Computed values

crystal	symmetry	case	functional	remark	top optical phonon [cm⁻¹]
In5N4P	R3m, no. 160	-2.25% strain applied along the [0001] axis	PBEsol	without LO-TO splitting	565
In2AlN3	P-3m1, no. 164	-	PBEsol	without LO-TO splitting	604
InGa3BP5	R3m	-	MACE-MPA-0 (machine-learned potential)	without LO-TO splitting	577
ordered W0.75Mo0.25SO	Pm, no. 6	-	rVV10	without LO-TO splitting	601